Within r2SCAN+rVV10, polar orthorhombic (Pca21) Hf0.75Zr0.25O2 with La on 6.25% of the cation sites and compensating vacancies on 1.56% of the O sites (stress-free, one quasi-random Hf23Zr7La2O63 cell, uniform polarization reversal with the polar and spacer layers swapping roles) (remark: not checked against measurements) is found to have a polarization switching barrier of 63.4 meV per formula unit, an energy of the switched state relative to the initial state, with the dopant sites unchanged of 31.7 meV per formula unit and a spontaneous polarization P_s (half the switched charge along c) of 46.5 μC cm⁻².

Y-doped wurtzite AlN with Y on 33.3% of cation sites ((0001) film at +1% biaxial strain, one quasi-random Al32Y16N48 cell, lowest unconstrained path found for polarization reversal in 48 formula units) was studied in r2SCAN+rVV10 (remark: not checked against measurements), where its polarization switching barrier equals 29.7 meV per formula unit.